With optB88-vdW, we obtain for Mg2YAg [Imm2] a density of states within about 0.4 eV of the Fermi energy of 0.603 states/eV per atom.

With DFT (PBEsol), we obtain for the (11-20) surface of ScS [P63/mmc] (5.4 Å film) a density of states within about 0.4 eV of the Fermi energy of 0.570 states/eV per atom.

Calculations on Ti2Ta3Si4 [P21/c] with DFT-LDA yield a density of states within about 0.4 eV of the Fermi energy of 0.452 states/eV per atom.

Calculations on Pt2In3 [P-3m1] with AM05 yield a density of states within about 0.4 eV of the Fermi energy of 0.235 states/eV per atom.

With LDA (VWN), we obtain for Ti2SnS6 [P-31m] a density of states within about 0.4 eV of the Fermi energy of 0.243 states/eV per atom.

With DFT-LDA, we obtain for Ba5Zn6 [P-6m2] a density of states within about 0.4 eV of the Fermi energy of 0.836 states/eV per atom.

Calculations on O on the N site (next to 5 Ti and 1 Zr) in ordered Zr0.25Ti0.75N [Cmmm] (6.25% O) with r2SCAN meta-GGA yield a density of states within about 0.4 eV of the Fermi energy of 0.410 states/eV per atom.

With optB86b-vdW, we obtain for Pb substituting for Ag (next to 6 Al and 3 Y) in YAgAl [P31m] (1 in 9) a density of states within about 0.4 eV of the Fermi energy of 0.512 states/eV per atom.

Calculations on Ga on the Si site (next to 6 Pd and 3 Zr) in ZrPdSi [P31m] (1 in 9) with HSEsol yield a density of states within about 0.4 eV of the Fermi energy of 0.358 states/eV per atom.

Calculations on Ba3BiO [Pm-3m] with r2SCAN meta-GGA (remark: doubtful) yield a density of states within about 0.4 eV of the Fermi energy of 0.599 states/eV per atom.

With DFT (PBEsol), we obtain for BaZn2GeSi [I4mm] a density of states within about 0.4 eV of the Fermi energy of 0.193 states/eV per atom.

Calculations on neutral Cu on the Pd site (site 3 of 3) in Pd5CuGa6 [C2/m] (36-atom cell) with r2SCAN meta-GGA (remark: doubtful: the average over energy may be far from the value at the Fermi level itself, and can even change the other way) yield a density of states within about 0.4 eV of the Fermi energy of 0.276 states/eV per atom.

With DFT-LDA, we obtain for a neutral Sn vacancy defect in Zr5Sn3Si [P63/mcm] (36-atom cell) a density of states within about 0.4 eV of the Fermi energy of 0.690 states/eV per atom.

With r2SCAN meta-GGA, we obtain for Pt on the Ru site in TaRuRhNi [Pmmm] (1 in 8) a density of states within about 0.4 eV of the Fermi energy of 0.740 states/eV per atom.

With DFT (PBEsol), we obtain for TaWGe2Si2 [P4/mmm] a density of states within about 0.4 eV of the Fermi energy of 0.246 states/eV per atom.

Calculations on C14 Laves phase CaCd2 with DFT (PBEsol) yield a density of states within about 0.4 eV of the Fermi energy of 0.489 states/eV per atom.

With optPBE-vdW, we obtain for Mo10Si5P [I422] a density of states within about 0.4 eV of the Fermi energy of 0.718 states/eV per atom.

Calculations on a neutral Ge interstitial in BaMg4Ge2Si [P4/mmm] (32-atom cell) with DFT-LDA yield a density of states within about 0.4 eV of the Fermi energy of 0.248 states/eV per atom.

With HISS, we obtain for La4PtPd3 [Pmm2] a density of states within about 0.4 eV of the Fermi energy of 0.601 states/eV per atom.

Calculations on a neutral Ge vacancy defect (site 8 of 10) in Ge10SiC [Cm] (36-atom cell) with HISS yield a density of states within about 0.4 eV of the Fermi energy of 0.119 states/eV per atom.

Calculations on Y on the Sr site in SrAuIn2Ge [I4mm] (1 in 5) with DFT (PBEsol) yield a density of states within about 0.4 eV of the Fermi energy of 0.332 states/eV per atom.

Calculations on a neutral Pt vacancy defect in FeRh2Pt [P4/mmm] (32-atom cell) with r2SCAN meta-GGA yield a density of states within about 0.4 eV of the Fermi energy of 0.805 states/eV per atom, a spin polarisation in the vicinity of the Fermi level of -0.07 %, a total spin magnetic moment of the cell of 34.94 μ_B and a largest atomic spin magnetic moment of 3.448 μ_B.

With r2SCAN meta-GGA, we obtain for a two-dimensional structure of Hf2Ta2S4Te3Se a density of states within about 0.4 eV of the Fermi energy of 0.398 states/eV per atom and a mixing energy relative to isostructural HfTaS2Se2 and HfTaS2Te2 sheets of 0.874 meV per atom.

Calculations on BaPtZnIn [R3m] with BEEF-vdW yield a density of states within about 0.4 eV of the Fermi energy of 0.560 states/eV per atom.

With WC, we obtain for Pb on the Ru site in CsCl-type TiRu (25% Pb) a density of states within about 0.4 eV of the Fermi energy of 0.877 states/eV per atom.

Calculations on a neutral Sc vacancy defect in Sc3O [P63/mcm] (24-atom cell) with AM05 yield a density of states within about 0.4 eV of the Fermi energy of 1.141 states/eV per atom.

With DFT-LDA, we obtain for indium antimonide-IV [Cmcm] a density of states within about 0.4 eV of the Fermi energy of 0.399 states/eV per atom.

With HSE06 hybrid DFT, we obtain for Pd8Au2Te [C2/m] a density of states within about 0.4 eV of the Fermi energy of 0.471 states/eV per atom.

With r2SCAN meta-GGA, we obtain for Re substituting for Si in Ni3Si [Pm-3m] (12.5% Re) a density of states within about 0.4 eV of the Fermi energy of 0.631 states/eV per atom.

Calculations on BaPtN [P42/mmc] with HSE06 hybrid DFT yield a density of states within about 0.4 eV of the Fermi energy of 0.239 states/eV per atom.

Calculations on Hf2Ti4In3 [C2/m] with DFT-LDA yield a density of states within about 0.4 eV of the Fermi energy of 1.062 states/eV per atom.

With optPBE-vdW, we obtain for a neutral Ru vacancy defect (14-fold site) in Hf4Ru5Zn [P4/mmm] (40-atom cell) a density of states within about 0.4 eV of the Fermi energy of 0.467 states/eV per atom.